| formula | case | theory | remark | thermochemical threshold at 0 K [eV] |
|---|---|---|---|---|
| the gas-phase ion-pair formation e⁻ + SiH3OO → SiH3O⁺ (rearranged) + O⁻ + e⁻ | parent molecule: silylperoxyl radical | B2GP-PLYP-D3(BJ)//ωB97X-D3(BJ) | not checked against measurements | 7.25 |
| the gas-phase dissociative ionization e⁻ + AlH(SiMe3) → Al(SiMe3)⁺ + H + 2 e⁻ | - | r2SCAN-D4//ωB97X-D3(BJ) | not checked against measurements | 8.91 |
| gas-phase dissociative ionization e⁻ + SnMeI2 → SnMeI + I⁺ + 2 e⁻ | - | CCSD(T)//ωB97X-D3(BJ) | not checked against measurements | 11.60 |
| gas-phase electron-impact dissociative ionization e + SnFCl3 → SnFCl2⁺ + Cl + 2e | - | B2GP-PLYP-D3(BJ)//ωB97X-D3(BJ) | not checked against measurements | 12.56 |